Calculated properties

Task: estimate the HSE06+D3 result for a sheet of Pt4S3Se5 (Cm) (2 layers).
Answer: cleavage energy Ecl 0.37 J/m²

Q: What does r²SCAN give for monoclinic Ni3PdPt4Ge8 (Cm)?
A: The DOS within ~0.4 eV of EF is 0.282 states/eV per atom.